crystal & space group & system & theory & remark & result \\
\hline
WMo3P6As2 & Cm & neutral As-on-Mo antisite (site 3 of 3), 36-atom cell & r2SCAN+SOC & - & average DOS within approximately ±0.4 eV of the Fermi level 0.212 states/eV per atom \\
Co$_{3}$Si & P6$_{3}$/mmc & - & optB88-vdW & - & average DOS within approximately ±0.4 eV of the Fermi level 1.290 states/eV per atom \\
NiAl$_{5}$ & I4/mcm & Al-site Sn ($\mathrm{Sn_{Al}}$) (10-fold site), 1/40 substitution & optB86b-vdW & - & average DOS within approximately ±0.4 eV of the Fermi level 0.286 states/eV per atom \\
Ba$_{8}$Bi$_{5}$Se & I-4 & neutral Bi vacancy ($\mathrm{V_{Bi}}$) (site 1 of 2), 28 atoms/cell & HSE06 & - & average DOS within approximately ±0.4 eV of the Fermi level 0.100 states/eV per atom \\
infinite-layer BaCuO$_{2}$ & - & neutral Ba vacancy ($\mathrm{V_{Ba}}$), 32 atoms/cell & PBEsol & - & average DOS within approximately ±0.4 eV of the Fermi level 0.665 states/eV per atom \\
Mg2Ti4CN & P-3m1 & P substituting for C, 1 in 4 & r2SCAN+rVV10 & - & average DOS within approximately ±0.4 eV of the Fermi level 0.622 states/eV per atom \\
Lu$_{5}$Ga$_{3}$O & Fmmm & neutral Ga vacancy ($\mathrm{V_{Ga}}$) (9-fold site), 36 atoms/cell & r2SCAN+rVV10 & - & average DOS within approximately ±0.4 eV of the Fermi level 0.494 states/eV per atom \\
TaNb$_{2}$C$_{2}$ & R-3m & Nb-site Mo ($\mathrm{Mo_{Nb}}$), 1/14 substitution & r2SCAN+SOC & - & average DOS within approximately ±0.4 eV of the Fermi level 0.400 states/eV per atom \\
InSnSb & P3m1 & In-site Pb ($\mathrm{Pb_{In}}$), 1/9 substitution & HSE06 & doubtful & average DOS within approximately ±0.4 eV of the Fermi level 0.436 states/eV per atom \\
Mo3PtS4Te4 & R3m & - & LDA & - & average DOS within approximately ±0.4 eV of the Fermi level 0.371 states/eV per atom \\
orthorhombic Cu$_{2}$GeSe$_{3}$ & - & - & vdW-DF2 & - & average DOS within approximately ±0.4 eV of the Fermi level 0.207 states/eV per atom \\
Ta$_{2}$MoW$_{2}$CrN$_{6}$ & C2/m & - & PBEsol & - & average DOS within approximately ±0.4 eV of the Fermi level 0.419 states/eV per atom; Ta$_{2}$Mo$_{3}$CrN$_{6}$–Ta$_{2}$W$_{3}$CrN$_{6}$ mixing energy (C2/m endmembers as reference) 2.711 meV/atom \\
ZrRh$_{2}$Cu & Fm-3m & Cu-site Ni ($\mathrm{Ni_{Cu}}$), 1/8 substitution & PBEsol & - & average DOS within approximately ±0.4 eV of the Fermi level 0.763 states/eV per atom; spin polarization near the Fermi level -9.77 %; total magnetization of the cell 1.911 μ_B; maximum spin magnetic moment on a single atom 0.764 μ_B \\
HfTaSi$_{2}$C$_{4}$ & P3m1 & C-site N ($\mathrm{N_{C}}$) (next to 3 Hf and 1 Ta), 6.25% N-doped & PBEsol+SOC & - & average DOS within approximately ±0.4 eV of the Fermi level 0.245 states/eV per atom \\
CoPd & P-6m2 & Pd-site Ni ($\mathrm{Ni_{Pd}}$) (site 1 of 2), 6.25% Ni-doped & MS1 & - & average DOS within approximately ±0.4 eV of the Fermi level 0.696 states/eV per atom; spin polarization near the Fermi level -47.22 %; total magnetization of the cell 35.42 μ_B; maximum spin magnetic moment on a single atom 2.161 μ_B \\
Ti$_{8}$Ta$_{2}$Rh & P-1 & Ti-site Nb ($\mathrm{Nb_{Ti}}$) (next to 1 Rh, 1 Ta and 9 Ti), 1/24 substitution & HSE06 & - & average DOS within approximately ±0.4 eV of the Fermi level 0.754 states/eV per atom \\